H_i close to the Si(111)–SiO2 boundary, 0.1 Å from interface 1 in a-SiO2, bonded to 2 Si for q = +1 and to 1 Si for q = -1
functional: HSE06 hybrid DFT
remark: one site in one model; this method missed its lab check
isotropic 29Si hyperfine parameter at the most spin-polarized atom in charge state 0: -232.8 MHz